* Pr-doped tetragonal (P42/nmc) HfO2 with Pr on 12.5% of cation sites and compensating vacancies on 3.12% of O sites, stress-free, one quasi-random Hf28Pr4O62 cell: HSE06 on r2SCAN+rVV10 geometries (remark: not checked against measurements; the tetragonal cell is distorted, and is tetragonal only on average; 4f levels left out) computed VBM–CBM gap (counting any defect levels) 5.77 eV
* wurtzite AlN with C on 4.17% of the anion sites and O on 4.17% of the anion sites, stress-free, Al48C2N44O2 cell, uniform polarization reversal through the layered hexagonal structure: HSE06 on r2SCAN+rVV10 geometries computed VBM–CBM gap (at the transition state) 4.51 eV
* Ga-substituted Pbca ZrO2 (antipolar orthorhombic), Ga/(all cations) = 12.5%, compensating O vacancy site fraction = 3.12%, clamped to the polar phase's (001) plane at -2% biaxial strain, in its own lowest orientation, one quasi-random Zr28Ga4O62 cell: DFT-PBEsol (remark: not checked against measurements) computed VBM–CBM gap (counting any defect levels) 3.61 eV
* layered hexagonal (held flat) AlN with Y on 8.33% of the cation sites, clamped to the wurtzite phase's (0001) plane at -3% biaxial strain, one quasi-random Al44Y4N48 cell: DFT-PBEsol (remark: the same calculation in HSE06 missed its lab check) computed VBM–CBM gap (counting any defect levels) 2.19 eV
* vertically stacked bilayer of SnSSe over SnSe2 (SnSSe ordered Se-Sn-S from below) in AbC AbC stacking, sites lettered from the bottom, anions in capitals, strained to a common lattice: rev-vdW-DF2 (remark: not checked against measurements) computed VBM–CBM gap 0.59 eV
* bilayer of GaSe-type GaInS2 (S-In-Ga-S from the bottom) on ZrS2 in AbC AccA stacking, sites lettered from the bottom, anions in capitals, strained to a common lattice: rev-vdW-DF2 (remark: not checked against measurements) computed VBM–CBM gap 1.13 eV
* C-doped Pca2₁ Hf0.5Zr0.5O2 with C substituting on 1.56% of the anion sublattice and compensating O vacancies on 1.56% of O sites, stress-free, one quasi-random Hf16Zr16CO62 cell, uniform polarization reversal with the polar and spacer layers swapping roles: HSE06 on r2SCAN+rVV10 geometries computed VBM–CBM gap (at the transition state) 3.78 eV
* antipolar ZrO2 (orthorhombic, Pbca, No. 61) with cation-site occupancies of 3.12% Y and 3.12% Gd and a compensating O-site vacancy fraction of 1.56%, stress-free, one quasi-random Zr30YGdO63 cell: DFT-PBEsol (remark: not checked against measurements; 4f levels left out) computed VBM–CBM gap (counting any defect levels) 3.42 eV
* Lu-substituted polar orthorhombic HfO2 with Lu on 6.25% of cation sites and 1.56% of the O sites vacant to compensate it, (111) film at +2% biaxial strain, one quasi-random Hf30Lu2O63 cell: HSE06 on r2SCAN+rVV10 geometries (remark: not checked against measurements) computed VBM–CBM gap (counting any defect levels) 5.05 eV
* polar orthorhombic (Pca21) HfO2 with Ba on 3.12% of the cation sites and Ta on 6.25% of the cation sites, stress-free, one quasi-random Hf29Ta2BaO64 cell, uniform polarization reversal with oxygen crossing the cation planes, through Pbcm: HSE06 on r2SCAN+rVV10 geometries computed VBM–CBM gap (at the transition state) 5.06 eV
* cation-deficient rocksalt ZnO with 4.17% Zr and 4.17% compensating vacancies on the cation sublattice, stress-free, one quasi-random Zn44Zr2O48 cell: DFT-r2SCAN (remark: the same calculation in HSE06 missed its lab check) computed VBM–CBM gap (counting any defect levels) 1.65 eV
* polar o-Hf0.5Zr0.5O2 co-doped on the cation sublattice with Y (12.5%) and Mo (6.25%), stress-free, one quasi-random Hf13Zr13Y4Mo2O64 cell: DFT-r2SCAN (remark: not checked against measurements) computed VBM–CBM gap (counting any defect levels) 2.15 eV
* rock salt Al0.67Sc0.33N with C on 4.17% of the anion sites and O on 4.17% of the anion sites, stress-free, one quasi-random Al32Sc16C2N44O2 cell: DFT-PBEsol (remark: the same calculation in HSE06 missed its lab check) computed VBM–CBM gap (counting any defect levels) 1.16 eV
* tetragonal (P42/nmc) Hf0.5Zr0.5O2 with Gd on 6.25% of the cation sites, Ge on 3.12% of the cation sites and compensating vacancies on 1.56% of the O sites, stress-free, one quasi-random Zr15Hf14Gd2GeO63 cell: DFT-HSE06 (remark: not checked against measurements; 4f levels left out) computed VBM–CBM gap (counting any defect levels) 5.83 eV
* Be/Hf co-doped zinc-blende GaN (8.33% Be and 8.33% Hf, as fractions of cation sites), stress-free, one quasi-random Ga40Be4Hf4N48 cell: HSE06 on r2SCAN+rVV10 geometries (remark: this method missed its lab check) computed VBM–CBM gap (counting any defect levels) 3.19 eV
* polar orthorhombic (Pca21) HfO2 with Ca on 6.25% of the cation sites and compensating vacancies on 3.12% of the O sites, clamped to the polar phase's (001) plane at -2% biaxial strain, in its own lowest orientation, one quasi-random Hf30Ca2O62 cell: r2SCAN+rVV10 (remark: not checked against measurements) computed VBM–CBM gap (counting any defect levels) 4.04 eV
* Lu-substituted polar orthorhombic ZrO2 with Lu on 6.25% of cation sites and 1.56% of the O sites vacant to compensate it, (111) film at -2% biaxial strain, one quasi-random Zr30Lu2O63 cell, uniform polarization reversal through the tetragonal structure: HSE06 on r2SCAN+rVV10 geometries computed VBM–CBM gap (at the transition state) 5.21 eV
* centrosymmetric orthorhombic Pbcn HfO2 with Sr on 3.12% of the cation sites, O vacancies compensating the dopants on 1.56% of the O sites and uncompensated O vacancies on 3.12% of the O sites, stress-free, one quasi-random Hf31SrO61 cell: DFT-PBEsol (remark: not checked against measurements; an electronic state is unsure) computed VBM–CBM gap (counting any defect levels) 0.98 eV
* bilayer of GaSe-type Ga2SeTe (Te-Ga-Ga-Se from the bottom) on SnSe2 in AbC AccA stacking, sites lettered from the bottom, anions in capitals, strained to a common lattice: optB86b-vdW (remark: not checked against measurements; rough, as the gap is nearly or fully closed; a negative gap means that bands overlap) computed VBM–CBM gap 0.00 eV
* polar o-HfO2 co-doped on the cation sublattice with Al (6.25%) and Ta (6.25%), (001) film at -2% biaxial strain, one quasi-random Hf28Al2Ta2O64 cell, lowest unconstrained path found for polarization reversal in 32 formula units: HSE06 on r2SCAN+rVV10 geometries computed VBM–CBM gap (at the transition state) 5.36 eV
* Sr-doped tetragonal (P42/nmc) Hf0.25Zr0.75O2 with Sr on 6.25% of cation sites and compensating vacancies on 3.12% of O sites, stress-free, one quasi-random Zr23Hf7Sr2O62 cell: r2SCAN+rVV10 (remark: not checked against measurements; the tetragonal cell is distorted, and is tetragonal only on average; nearer to cubic than to tetragonal) computed VBM–CBM gap (counting any defect levels) 4.46 eV
* tin-doped HfO2 in the polar Pca2_1 phase, Sn on 6.25% of cation sites, (111) film at 0% biaxial strain, one quasi-random Hf30Sn2O64 cell, lowest unconstrained path found for polarization reversal in 32 formula units: HSE06 on r2SCAN+rVV10 geometries computed VBM–CBM gap (at the transition state) 5.55 eV
* rutile-based superlattice of TiO2 and HfO2 layered parallel to the (101) plane, 1 and 3 cation planes in turn, stress-free, space group Pc: HSE06 on r2SCAN+rVV10 geometries (remark: not checked against measurements) computed VBM–CBM gap 4.26 eV
* Nd-doped m-ZrO2 (P21/c), 6.25 cat% Nd, with 1.56% compensating O vacancies, clamped to the polar phase's (111) plane at +2% biaxial strain, in its own lowest orientation, one quasi-random Zr30Nd2O63 cell: r2SCAN+rVV10 (remark: not checked against measurements; 4f levels left out) computed VBM–CBM gap (counting any defect levels) 3.94 eV